Hf5Ge3Si (P63/mcm) was studied in BEEF-vdW, where its ρ_calc equals 11.42 g/cm^3 and its density of states at the Fermi level equals 0.37 per eV per atom.